DFT results

MgCd4Te3S2 (Cm) was studied in r²SCAN, where its electron effective mass m* equals 0.14 m_0. Experimentally, unstrained MgTe (β, wurtzite, P63mc) has a static permittivity of 6.1. B8 MgTe (under biaxial strain of +1.5% in the (11-20) plane) was studied in r²SCAN, where its static k value equals 20.